Calculated properties

Q: What does r²SCAN give for Sr4SnSi2GeO12 [P1, triclinic]?
A: The one-third of the trace of the high-frequency dielectric tensor is 2.977 and the long-wavelength refractive index n∞ averaged over polarisation directions is 1.726.

Task: estimate the GGA-PBEsol result for MgPSe2Br [C2/m, monoclinic] (remark: doubtful).
Answer: one-third of the trace of the high-frequency dielectric tensor 9.649, Tr(κL)/3 at 300 K 1.401 W/m-K, average κL at 300 K (isotopically pure) 1.410 W/m-K and long-wavelength refractive index n∞ averaged over polarisation directions 3.106